First-principles data

PET-OMat-S (machine-learned potential) predicts that Ru5TiSi4 (P4/mmm) has a shear modulus (Hill average) of 101.2 GPa, a Young's modulus (Hill average) of 265.6 GPa, an elastic constant C11 of 438.5 GPa, an elastic constant C12 of 103.6 GPa, an elastic constant C13 of 159.4 GPa and an elastic constant C33 of 403.6 GPa. PET-OMAD-S (machine-learned potential) predicts that Y2S2Se (Immm) has a shear modulus (Hill average) of 25.87 GPa, a Young's modulus (Hill average) of 66.78 GPa, a Poisson's ratio (Hill average) of 0.291, a longitudinal speed of sound in a polycrystal of 4.683 km/s, a transverse speed of sound in a polycrystal of 2.543 km/s and an elastic Debye temperature of 282.8 K. PET-MAD-S 1.6 (machine-learned potential) predicts that Au5MgSr (I-4m2) has a shear modulus (Hill average) of 26.18 GPa, a Young's modulus (Hill average) of 71.29 GPa, an elastic constant C11 of 121.8 GPa, an elastic constant C12 of 80.86 GPa, an elastic constant C13 of 53.42 GPa and an elastic constant C33 of 153.7 GPa. PET-OMAD-S (machine-learned potential) gives Cd7STe6 (R-3m) a shear modulus (Hill average) of 21.63 GPa, a Young's modulus (Hill average) of 57.38 GPa, an elastic constant C11 of 81.31 GPa, an elastic constant C12 of 40.08 GPa, an elastic constant C13 of 44.58 GPa and an elastic constant C33 of 75.44 GPa.